Relaxed structures from a DFT study of S at the Σ5 (310)[001] symmetric tilt grain boundary in bcc W

They can include metastable forms and reference structures, such as a clean host or a free molecule. Learned potentials proposed many of the starting structures, and made any amorphous part.

A periodic cell (SW130), relaxed in r2SCAN with the first 15 atoms held:
131
Lattice="7.9225 5.0106 0 -7.9225 5.0106 0 0 0 26.6772" pbc="T T T"
W -6.338 4.475 0
W -3.169 4.475 0
W 0 4.475 0
W 3.169 4.476 0
W 6.338 4.475 0
W 0.373 1.506 1.23
W -4.381 6.518 1.23
W -1.212 6.517 1.23
W 1.957 6.517 1.23
W 5.126 6.517 1.23
W -0.372 1.506 25.447
W -5.125 6.518 25.447
W -1.957 6.517 25.447
W 1.212 6.517 25.447
W 4.381 6.517 25.447
W -4.467 3.512 2.138
W -1.298 3.513 2.138
W 1.871 3.513 2.137
W 5.04 3.512 2.139
W 0.287 8.524 2.139
W -6.048 5.499 3.153
W -2.88 5.499 3.153
W 0.29 5.498 3.153
W 3.459 5.498 3.153
W 6.627 5.498 3.154
W -2.888 2.51 4.163
W 0.281 2.51 4.161
W 3.45 2.511 4.162
W -1.303 7.521 4.162
W 1.866 7.522 4.163
W -4.483 4.508 5.147
W -1.314 4.509 5.148
W 1.856 4.509 5.145
W 5.026 4.509 5.147
W 0.272 9.517 5.148
W -1.317 1.499 6.141
W 1.85 1.5 6.141
W -2.903 6.511 6.141
W 0.267 6.51 6.14
W 3.438 6.511 6.141
W 0.258 3.504 7.147
W -2.907 3.503 7.152
W 3.43 3.505 7.151
W -1.322 8.518 7.152
W 1.847 8.516 7.155
W 0.254 0.493 8.146
W -4.503 5.502 8.143
W -1.341 5.51 8.144
W 1.834 5.511 8.137
W 5.011 5.506 8.147
W -1.338 2.486 9.132
W 1.823 2.498 9.122
W -2.922 7.504 9.131
W 0.243 7.501 9.134
W 3.421 7.5 9.134
W -2.922 4.502 10.148
W 0.217 4.534 10.114
W 3.41 4.523 10.129
W -6.102 4.503 10.153
W 6.578 4.504 10.161
W 0.222 1.472 11.149
W -4.529 6.462 11.07
W 1.815 6.506 11.148
W -1.368 6.505 11.181
W 4.995 6.502 11.178
W 1.769 3.576 11.992
W -4.461 3.474 12.08
W -1.283 3.494 12.081
W 5.001 3.529 12.073
W 0.286 8.479 12.086
S 3.168 2.26 13.338
W -3.084 5.472 13.317
W 0.007 5.539 13.333
W 6.329 5.54 13.343
W 3.167 5.63 13.337
W -6.425 5.474 13.358
W -5.049 3.475 14.597
W -1.873 3.468 14.592
W 1.335 3.53 14.605
W -0.304 8.506 14.596
W 4.568 3.578 14.685
W -0.219 1.496 15.496
W -1.81 6.484 15.526
W 1.34 6.503 15.498
W 4.519 6.507 15.527
W -4.981 6.464 15.607
W -6.587 4.503 16.529
W -3.407 4.504 16.523
W -0.242 4.505 16.517
W 2.926 4.524 16.548
W 6.119 4.534 16.563
W -1.829 2.491 17.543
W 1.336 2.494 17.547
W -0.248 7.498 17.546
W 2.915 7.501 17.543
W -3.409 7.508 17.555
W -0.246 0.5 18.532
W -5.006 5.502 18.534
W -1.841 5.505 18.53
W 1.325 5.507 18.529
W 4.503 5.511 18.539
W -3.432 3.506 19.521
W -0.264 3.507 19.524
W 2.907 3.506 19.526
W -1.843 8.516 19.53
W 1.322 8.514 19.525
W -1.852 1.5 20.538
W 1.318 1.5 20.537
W -3.436 6.51 20.536
W -0.268 6.509 20.535
W 2.899 6.511 20.535
W -5.026 4.507 21.53
W -1.859 4.507 21.528
W 1.309 4.509 21.529
W 4.479 4.508 21.532
W -0.272 9.519 21.529
W -3.452 2.51 22.514
W -0.283 2.51 22.516
W 2.886 2.511 22.515
W -1.868 7.52 22.517
W 1.301 7.52 22.515
W -6.628 5.498 23.525
W -3.46 5.499 23.524
W -0.29 5.498 23.524
W 2.878 5.498 23.523
W 6.048 5.498 23.525
W -5.042 3.512 24.54
W -1.873 3.513 24.539
W 1.296 3.513 24.54
W 4.465 3.513 24.541
W -0.289 8.523 24.54

A periodic cell (SW130), relaxed in r2SCAN with the first 15 atoms held:
131
Lattice="7.9225 5.0106 0 -7.9225 5.0106 0 0 0 26.6772" pbc="T T T"
W -6.338 4.475 0
W -3.169 4.475 0
W 0 4.475 0
W 3.169 4.476 0
W 6.338 4.475 0
W 0.373 1.506 1.23
W -4.381 6.518 1.23
W -1.212 6.517 1.23
W 1.957 6.517 1.23
W 5.126 6.517 1.23
W -0.372 1.506 25.447
W -5.125 6.518 25.447
W -1.957 6.517 25.447
W 1.212 6.517 25.447
W 4.381 6.517 25.447
W -4.45 3.501 2.136
W -1.282 3.503 2.14
W 1.887 3.502 2.135
W 5.057 3.5 2.134
W 0.304 8.511 2.137
W -6.025 5.48 3.148
W 6.652 5.479 3.147
W -2.857 5.48 3.151
W 0.312 5.479 3.15
W 3.482 5.482 3.151
W -2.854 2.484 4.16
W 0.315 2.485 4.161
W 3.484 2.484 4.159
W -1.27 7.493 4.16
W 1.9 7.492 4.161
W -4.441 4.474 5.143
W 1.896 4.474 5.143
W 5.066 4.472 5.136
W 0.312 9.484 5.141
W -1.273 4.478 5.151
W -1.269 1.462 6.13
W 1.906 1.458 6.133
W -2.849 6.467 6.144
W 0.316 6.468 6.14
W 3.487 6.47 6.149
W 0.318 3.464 7.147
W 3.489 3.457 7.142
W -1.261 8.459 7.141
W 1.907 8.462 7.143
W -2.851 3.453 7.151
W 0.318 0.443 8.11
W -4.421 5.45 8.14
W 5.07 5.44 8.111
W 1.899 5.454 8.139
W -1.274 5.446 8.169
W -1.244 2.447 9.117
W 1.906 2.445 9.114
W -2.853 7.442 9.132
W 0.315 7.427 9.129
W 3.503 7.444 9.162
W -6.013 4.423 10.046
W 3.473 4.439 10.136
W 6.675 4.411 10.111
W -2.831 4.416 10.191
W 0.342 4.476 10.153
W 5.139 6.327 11.026
W 0.298 1.413 11.08
W -4.465 6.483 11.11
W -1.302 6.439 11.188
W 1.888 6.442 11.162
W 0.299 8.501 12.048
W -1.063 3.432 12.147
W 1.932 3.416 12.116
W 5.115 3.476 12.105
S -5.226 4.49 12.298
W -3.674 2.835 12.774
W -3.091 5.629 13.311
W 3.088 5.495 13.392
W -0.007 5.58 13.368
W 6.251 5.597 13.368
W 1.226 0.867 13.555
W 4.401 3.524 14.592
W -1.898 3.6 14.642
W 1.23 3.576 14.615
W -0.395 8.571 14.58
W -5.179 3.639 14.661
W -1.891 6.559 15.516
W 1.277 6.586 15.504
W 4.433 6.572 15.514
W -0.356 1.583 15.573
W -5.075 6.589 15.567
W -3.495 4.583 16.537
W 2.861 4.589 16.539
W 6.008 4.571 16.528
W -6.686 4.589 16.551
W -0.307 4.588 16.563
W -3.489 7.559 17.548
W -0.322 7.564 17.547
W 2.846 7.568 17.538
W -1.916 2.558 17.556
W 1.264 2.558 17.562
W -0.331 0.553 18.544
W -5.076 5.559 18.547
W -1.899 5.562 18.544
W 1.27 5.562 18.529
W 4.43 5.557 18.532
W -3.493 3.553 19.524
W -0.321 3.554 19.539
W 2.853 3.553 19.531
W -1.904 8.563 19.528
W 1.263 8.562 19.529
W -1.902 1.539 20.541
W 1.267 1.539 20.54
W -3.486 6.55 20.54
W -0.317 6.551 20.539
W 2.853 6.551 20.535
W -5.069 4.539 21.534
W -1.899 4.539 21.535
W 1.273 4.542 21.531
W 4.442 4.541 21.531
W -0.314 9.551 21.532
W -3.485 2.537 22.517
W -0.315 2.535 22.52
W 2.854 2.536 22.518
W -1.9 7.546 22.518
W 1.27 7.547 22.519
W -6.65 5.517 23.526
W -3.48 5.517 23.525
W -0.311 5.516 23.524
W 2.858 5.516 23.524
W 6.026 5.516 23.526
W -5.053 3.522 24.54
W -1.885 3.522 24.541
W 1.284 3.523 24.54
W 4.453 3.522 24.54
W -0.3 8.533 24.538

A periodic cell (SW129), relaxed in r2SCAN with the first 15 atoms held:
130
Lattice="7.9225 5.0106 0 -7.9225 5.0106 0 0 0 26.6772" pbc="T T T"
W -6.338 4.475 0
W -3.169 4.475 0
W 0 4.475 0
W 3.169 4.476 0
W 6.338 4.475 0
W 0.373 1.506 1.23
W -4.381 6.518 1.23
W -1.212 6.517 1.23
W 1.957 6.517 1.23
W 5.126 6.517 1.23
W -0.372 1.506 25.447
W -5.125 6.518 25.447
W -1.957 6.517 25.447
W 1.212 6.517 25.447
W 4.381 6.517 25.447
W -4.46 3.512 2.149
W -1.291 3.511 2.147
W 5.048 3.512 2.147
W 1.879 3.512 2.15
W 0.294 8.522 2.152
W -6.041 5.495 3.164
W -2.871 5.497 3.167
W 0.299 5.495 3.163
W 3.467 5.497 3.165
W 6.636 5.496 3.166
W -2.875 2.505 4.177
W 0.293 2.505 4.18
W 3.463 2.504 4.178
W -1.289 7.515 4.176
W 1.88 7.517 4.179
W -4.466 4.501 5.166
W -1.297 4.5 5.163
W 1.87 4.503 5.17
W 5.042 4.502 5.165
W 0.289 9.513 5.172
W -1.299 1.49 6.169
W 1.869 1.491 6.16
W -2.883 6.504 6.171
W 0.288 6.5 6.161
W 3.459 6.499 6.166
W -2.885 3.495 7.173
W 0.286 3.492 7.181
W 3.454 3.491 7.173
W -1.303 8.504 7.172
W 1.865 8.507 7.178
W 0.269 0.484 8.187
W -4.477 5.499 8.165
W -1.305 5.493 8.158
W 1.87 5.49 8.181
W 5.03 5.492 8.181
W -1.308 2.481 9.166
W 1.867 2.478 9.165
W -2.899 7.513 9.187
W 0.279 7.496 9.157
W 3.446 7.493 9.157
W -6.054 4.52 10.179
W -2.907 4.492 10.175
W 0.275 4.498 10.169
W 3.465 4.484 10.197
W 6.592 4.498 10.187
W -1.345 6.455 11.094
W 0.253 1.471 11.204
W -4.507 6.503 11.187
W 1.844 6.485 11.168
W 5.003 6.473 11.188
W -4.444 3.472 12.091
W -1.248 3.477 12.098
W 1.912 3.505 12.085
W 0.345 8.497 12.087
S -1.822 7.604 13.09
W -3.203 5.468 13.325
W -6.342 5.523 13.351
W 0.011 5.523 13.356
W 3.146 5.599 13.353
W 6.289 5.6 13.357
W 4.435 3.547 14.43
W -5.093 3.506 14.582
W -1.914 3.492 14.576
W 1.236 3.518 14.571
W -0.256 8.576 14.645
W -4.998 6.535 15.444
W -0.271 1.507 15.484
W -1.834 6.509 15.498
W 1.319 6.513 15.504
W 4.484 6.511 15.49
W -3.444 4.536 16.498
W -0.278 4.529 16.503
W 2.893 4.529 16.483
W 6.048 4.529 16.505
W -6.594 4.553 16.531
W -1.864 2.507 17.515
W 1.309 2.511 17.51
W -3.449 7.533 17.479
W -0.277 7.526 17.52
W 2.894 7.52 17.522
W -0.28 0.516 18.506
W -5.028 5.529 18.501
W -1.867 5.526 18.497
W 1.303 5.522 18.503
W 4.469 5.52 18.502
W -3.454 3.52 19.501
W -0.285 3.521 19.499
W 2.884 3.519 19.495
W -1.874 8.529 19.497
W 1.3 8.531 19.505
W -1.873 1.511 20.515
W 1.296 1.513 20.514
W -3.456 6.525 20.505
W -0.288 6.523 20.514
W 2.881 6.521 20.515
W -5.042 4.52 21.511
W -1.874 4.519 21.509
W 1.295 4.518 21.508
W 4.462 4.517 21.51
W -0.291 9.53 21.51
W -3.466 2.518 22.501
W -0.297 2.519 22.5
W 2.873 2.519 22.501
W -1.882 7.528 22.499
W 1.287 7.529 22.502
W -6.636 5.506 23.512
W -3.467 5.506 23.509
W -0.299 5.505 23.513
W 2.87 5.505 23.512
W 6.04 5.505 23.512
W -5.049 3.517 24.53
W -1.88 3.517 24.529
W 1.29 3.517 24.527
W 4.459 3.516 24.529
W -0.294 8.527 24.528

A periodic cell (SW130), relaxed in r2SCAN with the first 15 atoms held:
131
Lattice="7.9225 5.0106 0 -7.9225 5.0106 0 0 0 26.6772" pbc="T T T"
W -6.338 4.475 0
W -3.169 4.475 0
W 0 4.475 0
W 3.169 4.476 0
W 6.338 4.475 0
W 0.373 1.506 1.23
W -4.381 6.518 1.23
W -1.212 6.517 1.23
W 1.957 6.517 1.23
W 5.126 6.517 1.23
W -0.372 1.506 25.447
W -5.125 6.518 25.447
W -1.957 6.517 25.447
W 1.212 6.517 25.447
W 4.381 6.517 25.447
W -4.448 3.51 2.135
W -1.279 3.51 2.135
W 1.89 3.511 2.138
W 5.059 3.511 2.137
W 0.306 8.521 2.135
W -2.85 5.497 3.15
W 0.32 5.498 3.148
W 3.488 5.497 3.149
W 6.658 5.496 3.15
W -6.018 5.497 3.15
W -2.843 2.508 4.158
W 0.327 2.51 4.156
W 3.496 2.509 4.158
W -1.259 7.519 4.159
W 1.91 7.518 4.16
W -4.428 4.507 5.139
W -1.257 4.505 5.14
W 1.914 4.506 5.142
W 5.082 4.507 5.141
W 0.327 9.519 5.142
W -1.249 1.496 6.135
W 1.919 1.497 6.139
W -2.833 6.509 6.134
W 0.338 6.508 6.133
W 3.505 6.509 6.134
W -2.828 3.505 7.139
W 0.346 3.504 7.145
W 3.512 3.503 7.145
W -1.241 8.515 7.146
W 1.922 8.512 7.146
W 0.346 0.495 8.143
W -4.417 5.502 8.137
W -1.244 5.496 8.125
W 1.931 5.499 8.134
W 5.105 5.508 8.133
W -1.219 2.494 9.109
W 1.941 2.492 9.132
W -2.82 7.509 9.115
W 0.35 7.497 9.118
W 3.511 7.504 9.117
W -6.01 4.518 10.136
W -2.834 4.503 10.123
W 0.363 4.491 10.129
W 3.567 4.51 10.141
W 6.702 4.504 10.151
W -4.417 6.491 11.139
W -1.284 6.473 11.079
W 1.923 6.483 11.101
W 5.169 6.555 11.083
W 0.356 1.515 11.176
W -4.412 3.516 12.075
W 2.11 3.468 12.091
W 5.218 3.453 12.136
W -1.192 3.555 12.061
W 0.388 8.486 12.093
W 3.782 5.884 13.159
S 1.578 5.447 13.334
W -6.338 5.523 13.338
W 6.505 5.566 13.296
W -3.338 5.565 13.38
W -0.623 5.893 13.521
W -2.049 3.453 14.54
W -5.142 3.475 14.583
W 1.054 3.47 14.584
W 4.362 3.552 14.615
W -0.343 8.53 14.602
W -0.338 1.482 15.537
W -5.111 6.528 15.499
W 1.245 6.483 15.574
W 4.452 6.474 15.597
W -2.003 6.556 15.596
W -6.666 4.519 16.54
W -3.534 4.504 16.526
W -0.399 4.511 16.537
W 2.805 4.493 16.546
W 6.002 4.504 16.555
W 1.227 2.493 17.545
W -1.935 2.499 17.563
W -3.535 7.504 17.568
W -0.341 7.506 17.56
W 2.818 7.498 17.557
W -0.339 0.493 18.54
W -5.101 5.506 18.533
W -1.937 5.508 18.544
W 1.237 5.499 18.542
W 4.411 5.496 18.552
W -3.513 3.505 19.531
W -0.344 3.504 19.532
W 2.822 3.504 19.532
W -1.926 8.516 19.538
W 1.246 8.512 19.531
W -1.921 1.498 20.542
W 1.249 1.498 20.538
W -3.506 6.507 20.542
W -0.336 6.509 20.542
W 2.831 6.508 20.544
W -5.083 4.509 21.534
W -1.914 4.506 21.536
W 1.254 4.506 21.534
W 4.425 4.505 21.537
W -0.328 9.518 21.537
W -3.497 2.509 22.519
W -0.329 2.509 22.519
W 2.839 2.51 22.52
W -1.913 7.519 22.519
W 1.257 7.519 22.517
W -6.659 5.498 23.526
W -3.489 5.498 23.527
W -0.32 5.497 23.528
W 2.848 5.498 23.529
W 6.017 5.498 23.527
W -5.062 3.511 24.541
W -1.892 3.512 24.54
W 1.277 3.512 24.541
W 4.445 3.511 24.543
W -0.308 8.521 24.542

A periodic cell (SW129), relaxed in r2SCAN with the first 15 atoms held:
130
Lattice="7.9225 5.0106 0 -7.9225 5.0106 0 0 0 26.6772" pbc="T T T"
W -6.338 4.475 0
W -3.169 4.475 0
W 0 4.475 0
W 3.169 4.476 0
W 6.338 4.475 0
W 0.373 1.506 1.23
W -4.381 6.518 1.23
W -1.212 6.517 1.23
W 1.957 6.517 1.23
W 5.126 6.517 1.23
W -0.372 1.506 25.447
W -5.125 6.518 25.447
W -1.957 6.517 25.447
W 1.212 6.517 25.447
W 4.381 6.517 25.447
W -4.442 3.513 2.151
W -1.273 3.512 2.151
W 1.896 3.513 2.152
W 5.065 3.513 2.15
W 0.312 8.523 2.152
W -6.013 5.499 3.168
W -2.844 5.5 3.167
W 0.325 5.499 3.165
W 3.494 5.499 3.168
W 6.663 5.498 3.166
W -2.834 2.51 4.179
W 0.336 2.508 4.181
W 3.503 2.51 4.181
W -1.251 7.521 4.18
W 1.921 7.521 4.181
W -4.416 4.508 5.172
W -1.246 4.508 5.168
W 1.923 4.509 5.171
W 5.09 4.508 5.169
W 0.338 9.518 5.171
W -1.234 1.496 6.167
W 1.934 1.499 6.17
W -2.821 6.511 6.167
W 0.353 6.511 6.165
W 3.518 6.51 6.172
W -2.81 3.502 7.18
W 0.361 3.5 7.177
W 3.523 3.504 7.185
W -1.23 8.517 7.181
W 1.945 8.518 7.183
W 0.368 0.487 8.184
W -4.394 5.507 8.182
W -1.213 5.507 8.159
W 1.946 5.505 8.179
W 5.108 5.503 8.177
W -1.208 2.476 9.157
W 1.964 2.489 9.185
W -2.812 7.5 9.175
W 0.376 7.512 9.16
W 3.534 7.508 9.185
W -2.762 4.489 10.129
W -5.935 4.52 10.218
W 0.391 4.505 10.17
W 3.531 4.516 10.192
W 6.703 4.513 10.171
W -1.22 6.499 11.133
W 0.358 1.479 11.19
W 1.938 6.522 11.205
W 5.088 6.522 11.198
W -4.328 6.451 11.269
W -1.117 3.45 12.094
W 2.042 3.451 12.141
W 5.182 3.567 12.103
W 0.411 8.515 12.122
W -4.179 3.656 12.218
S -2.574 5.649 13.114
W 0.089 5.554 13.289
W 3.154 5.564 13.33
W -6.422 5.53 13.399
W 6.325 5.555 13.364
W -2.151 3.584 14.498
W -5.223 3.464 14.559
W 1.16 3.501 14.563
W 4.314 3.515 14.551
W -0.451 8.483 14.556
W -2.013 6.46 15.444
W -0.371 1.505 15.484
W -5.14 6.503 15.52
W 1.214 6.488 15.493
W 4.403 6.513 15.485
W -6.727 4.509 16.501
W -3.589 4.503 16.516
W -0.398 4.516 16.463
W 2.806 4.515 16.497
W 5.967 4.509 16.491
W -1.953 2.498 17.498
W 1.217 2.494 17.502
W -3.533 7.498 17.505
W -0.375 7.502 17.505
W 2.795 7.493 17.524
W -0.364 0.494 18.498
W -5.121 5.501 18.514
W -1.948 5.504 18.492
W 1.215 5.497 18.496
W 4.394 5.502 18.502
W -3.528 3.501 19.497
W -0.361 3.506 19.492
W 2.812 3.503 19.494
W -1.944 8.511 19.492
W 1.222 8.511 19.499
W -1.935 1.497 20.507
W 1.232 1.499 20.509
W -3.518 6.507 20.511
W -0.351 6.507 20.508
W 2.817 6.505 20.511
W -5.094 4.505 21.509
W -1.924 4.506 21.504
W 1.244 4.505 21.507
W 4.413 4.506 21.508
W -0.341 9.517 21.507
W -3.506 2.508 22.498
W -0.339 2.508 22.497
W 2.832 2.509 22.498
W -1.922 7.519 22.496
W 1.246 7.517 22.496
W -6.663 5.499 23.51
W -3.494 5.498 23.511
W -0.326 5.498 23.51
W 2.843 5.499 23.511
W 6.012 5.499 23.511
W -5.067 3.512 24.527
W -1.898 3.513 24.527
W 1.27 3.512 24.526
W 4.44 3.512 24.528
W -0.314 8.522 24.526

A slab (SW130), relaxed in r2SCAN with the first 15 atoms held:
131
Lattice="7.9225 5.0106 0 -7.9225 5.0106 0 0 0 37.97" pbc="T T F"
W -0.352 1.51 18.25
W -5.105 6.521 18.25
W -1.937 6.521 18.25
W 1.232 6.521 18.25
W 4.401 6.521 18.25
W -6.332 4.482 19.484
W -3.163 4.482 19.484
W 0.006 4.482 19.484
W 3.174 4.482 19.484
W 6.343 4.482 19.484
W 0.369 1.511 20.71
W -4.384 6.522 20.71
W -1.216 6.522 20.71
W 1.953 6.522 20.71
W 5.122 6.522 20.71
W -6.628 5.439 6.497
W -3.459 5.439 6.497
W -0.29 5.439 6.497
W 2.879 5.439 6.497
W 6.048 5.439 6.497
W -5.046 3.555 7.309
W -1.877 3.555 7.309
W 1.292 3.555 7.309
W 4.461 3.555 7.309
W -0.293 8.565 7.309
W -0.291 1.514 8.282
W -5.044 6.525 8.282
W -1.876 6.525 8.282
W 1.293 6.525 8.282
W 4.463 6.525 8.282
W -6.627 4.502 9.321
W -3.458 4.502 9.321
W -0.289 4.502 9.321
W 2.88 4.502 9.321
W 6.049 4.502 9.321
W -1.874 2.494 10.307
W 1.295 2.494 10.307
W -3.458 7.505 10.307
W -0.289 7.504 10.307
W 2.88 7.504 10.307
W -0.293 0.5 11.31
W -5.046 5.511 11.31
W -1.877 5.511 11.31
W 1.292 5.511 11.31
W 4.461 5.511 11.31
W -3.464 3.511 12.311
W -0.295 3.511 12.311
W 2.874 3.511 12.311
W -1.88 8.521 12.311
W 1.289 8.521 12.311
W -1.874 1.505 13.316
W 1.295 1.505 13.316
W -3.458 6.516 13.316
W -0.289 6.516 13.316
W 2.88 6.516 13.316
W -5.042 4.515 14.317
W -1.873 4.515 14.317
W 1.296 4.515 14.317
W 4.465 4.515 14.317
W -0.288 9.525 14.317
W -3.462 2.517 15.304
W -0.293 2.517 15.304
W 2.876 2.517 15.304
W -1.877 7.528 15.304
W 1.292 7.528 15.304
W -6.629 5.505 16.316
W -3.46 5.505 16.316
W -0.291 5.505 16.316
W 2.878 5.504 16.316
W 6.047 5.505 16.316
W -5.04 3.517 17.337
W -1.871 3.518 17.337
W 1.298 3.518 17.337
W 4.467 3.518 17.337
W -0.286 8.528 17.337
W -4.456 3.519 21.632
W -1.286 3.518 21.631
W 1.883 3.518 21.632
W 5.052 3.519 21.632
W 0.298 8.529 21.631
W -2.867 5.505 22.65
W 0.302 5.505 22.65
W -6.035 5.505 22.65
W 3.472 5.505 22.65
W 6.641 5.505 22.65
W -2.865 2.516 23.658
W 0.305 2.515 23.659
W 3.473 2.515 23.659
W -1.282 7.526 23.659
W 1.888 7.527 23.658
W -1.283 4.511 24.648
W 0.301 9.522 24.648
W -4.452 4.512 24.652
W 1.887 4.513 24.651
W 5.053 4.513 24.651
W -1.285 1.506 25.645
W 0.301 6.516 25.645
W 3.47 6.516 25.648
W 1.886 1.505 25.651
W -2.87 6.516 25.651
W -2.866 3.508 26.657
W 0.305 3.507 26.652
W 3.474 3.505 26.659
W -1.28 8.518 26.652
W 1.891 8.519 26.657
W 0.304 0.489 27.648
W -1.278 5.499 27.647
W -4.448 5.505 27.672
W 1.892 5.501 27.658
W 5.056 5.5 27.658
W -1.281 2.499 28.637
W 0.304 7.51 28.637
W 3.473 7.503 28.647
W 1.889 2.502 28.656
W -2.865 7.513 28.656
W -6.035 4.514 29.691
W -2.869 4.514 29.691
W 0.291 4.539 29.661
W 3.47 4.52 29.692
W 6.65 4.539 29.661
W 0.304 1.558 30.621
W -1.287 6.568 30.621
W -4.453 6.512 30.696
W 1.88 6.554 30.663
W 5.06 6.554 30.663
W -4.448 3.419 31.478
W 1.859 3.435 31.532
W 5.087 3.437 31.53
W -1.237 3.468 31.453
W 0.262 8.478 31.453
S 3.473 2.463 33.028

A slab (SW130), relaxed in r2SCAN with the first 15 atoms held:
131
Lattice="7.9225 5.0106 0 -7.9225 5.0106 0 0 0 37.97" pbc="T T F"
W -0.352 1.51 18.25
W -5.105 6.521 18.25
W -1.937 6.521 18.25
W 1.232 6.521 18.25
W 4.401 6.521 18.25
W -6.332 4.482 19.484
W -3.163 4.482 19.484
W 0.006 4.482 19.484
W 3.174 4.482 19.484
W 6.343 4.482 19.484
W 0.369 1.511 20.71
W -4.384 6.522 20.71
W -1.216 6.522 20.71
W 1.953 6.522 20.71
W 5.122 6.522 20.71
S 2.876 2.279 5.753
W -0.305 5.398 6.494
W 6.06 5.397 6.495
W -6.626 5.474 6.494
W -3.464 5.472 6.492
W 2.88 5.747 6.481
W -5.046 3.468 7.269
W -1.886 3.534 7.318
W 1.278 3.552 7.254
W 4.473 3.551 7.256
W -0.286 8.543 7.319
W -0.295 1.507 8.288
W -5.046 6.498 8.323
W -1.876 6.518 8.288
W 1.278 6.513 8.309
W 4.476 6.513 8.31
W -6.636 4.493 9.312
W -3.452 4.492 9.311
W -0.297 4.488 9.33
W 2.879 4.508 9.287
W 6.054 4.488 9.33
W -1.87 2.493 10.32
W 1.293 2.501 10.297
W -3.459 7.512 10.297
W -0.295 7.502 10.32
W 2.878 7.508 10.306
W -0.291 0.499 11.308
W -5.047 5.51 11.303
W -1.881 5.509 11.307
W 1.29 5.505 11.31
W 4.46 5.506 11.31
W -3.466 3.51 12.312
W -0.295 3.507 12.314
W 2.873 3.512 12.303
W -1.882 8.518 12.315
W 1.289 8.521 12.312
W -1.874 1.5 13.32
W 1.297 1.504 13.313
W -3.461 6.514 13.313
W -0.29 6.511 13.32
W 2.879 6.515 13.313
W -5.042 4.513 14.317
W -1.874 4.512 14.316
W 1.297 4.512 14.318
W 4.464 4.512 14.318
W -0.288 9.523 14.316
W -3.463 2.515 15.304
W -0.292 2.515 15.306
W 2.876 2.515 15.301
W -1.878 7.525 15.306
W 1.292 7.525 15.304
W -6.629 5.504 16.316
W -3.461 5.503 16.316
W -0.292 5.503 16.318
W 2.877 5.503 16.315
W 6.046 5.502 16.318
W -5.04 3.516 17.337
W -1.871 3.517 17.335
W 1.299 3.516 17.337
W 4.466 3.516 17.337
W -0.286 8.528 17.336
W -4.455 3.519 21.631
W -1.286 3.519 21.631
W 1.883 3.519 21.632
W 5.052 3.519 21.631
W 0.298 8.529 21.631
W -6.036 5.505 22.65
W -2.867 5.505 22.65
W 0.302 5.505 22.65
W 3.471 5.505 22.65
W 6.641 5.505 22.65
W -2.865 2.516 23.659
W 0.304 2.516 23.659
W 3.473 2.516 23.659
W -1.281 7.526 23.659
W 1.888 7.527 23.659
W -4.453 4.512 24.65
W -1.284 4.512 24.65
W 1.885 4.512 24.65
W 5.054 4.512 24.65
W 0.301 9.523 24.65
W -1.284 1.504 25.647
W 1.885 1.504 25.647
W -2.869 6.515 25.647
W 0.3 6.515 25.647
W 3.469 6.515 25.647
W -2.865 3.506 26.656
W 0.304 3.506 26.656
W 3.473 3.506 26.656
W -1.281 8.516 26.656
W 1.889 8.516 26.656
W 0.305 0.489 27.658
W -4.449 5.499 27.658
W -1.28 5.499 27.658
W 1.889 5.499 27.658
W 5.058 5.499 27.658
W -1.281 2.496 28.641
W 1.888 2.496 28.641
W -2.865 7.507 28.641
W 0.303 7.507 28.641
W 3.472 7.507 28.641
W -6.038 4.518 29.683
W -2.869 4.518 29.683
W 0.3 4.518 29.683
W 3.469 4.518 29.683
W 6.638 4.518 29.683
W 0.299 1.549 30.657
W -4.454 6.559 30.657
W -1.285 6.559 30.657
W 1.884 6.559 30.657
W 5.053 6.559 30.657
W -4.45 3.433 31.466
W -1.281 3.433 31.467
W 1.888 3.433 31.467
W 5.057 3.433 31.466
W 0.304 8.444 31.467
